the study of a defect (r2SCAN, against HSE06's band edges) gives H in an interstitial position in Rh2Ge3Te3 (space group #148) a defect formation energy for a midgap Fermi level, minimized over the allowed atomic chemical potentials of 1.13 eV.
an optimally tuned hybrid (PBE-based) gives NaLi3TiTeSe3 (space group #62) a tuned fraction of short-range exact exchange of 38.6 % and a Wannier function spread (tuning orbital) of 2.94 Å².
r2SCAN+rVV10 predicts that the (10-122) surface of BaSr4O5 (space group R-3m) has a depth of the conduction band minimum below the vacuum level in semilocal DFT of 0.50 eV and a semilocal ionization energy of 3.85 eV.
r²SCAN gives NaMgScMoO6 (space group #5) a D_calc of 3.48 g/cm3, a ΔE vs. competing phases of 166 meV/atom and an atomisation energy per atom of 5.58 eV atom⁻¹.
r²SCAN predicts that Ta13O33 (space group #10) has a formation enthalpy of -3.01 eV atom⁻¹.
r2SCAN+U, scaled to measurement predicts that CaZr(AsO4)2 (space group #119) has an Eem(Mn²⁺) from r²SCAN+U of 2.39 eV.
r²SCAN gives HfMnB4 (space group #65) a formation enthalpy of -0.67 eV atom⁻¹.
r2SCAN+rVV10 gives SnGe9 (space group #4) a D_calc of 5.43 g/cm3, a ΔE vs. competing phases of 24 meV/atom and an atomisation energy per atom of 3.98 eV atom⁻¹.
LDA gives Ti13Se12S14 (space group #164) a formation enthalpy of -1.26 eV atom⁻¹.
r²SCAN gives T′-phase praseodymium cuprate a formation enthalpy of -2.78 eV atom⁻¹.
r²SCAN predicts that Zr2Ir2SnTe (space group #115) has a D_calc of 10.59 g/cm3, a ΔE vs. competing phases of -96 meV/atom and an atomisation energy per atom of 6.17 eV atom⁻¹.
r2SCAN+rVV10 predicts that Tl15Sr16AuBr32Cl16 (space group #3) has a shear modulus of 9 GPa and a Young's modulus of 24 GPa.
r2SCAN+rVV10 gives the TlInCl2(221) surface (space group #198) an E_surf of 0.29 J/m².
r²SCAN predicts that NiFe2AsTe2 (space group P21/m) has a bulk modulus K of 17 GPa.
r2SCAN, against HSE06's band edges predicts that H in an interstitial position in La6MoO12 (space group #148) has a donor ionisation energy (EC − ED) of 1.06 eV, a min(ET − EV, EC − ET) for the deepest defect level of 1.06 eV and a defect formation energy of the +1 hydrogen interstitial at the valence band edge with respect to gaseous H2 of -2.08 eV.
HSE predicts that SrHPO4 (space group P212121) has a calculated smallest direct band-gap energy Eg,dir of 7.09 eV, a D_calc of 3.59 g/cm3 and a ΔE vs. competing phases of 33 meV/atom. As measured, SrHPO4 (phase not stated) has a density of 3.544 g/cm³ (288 K).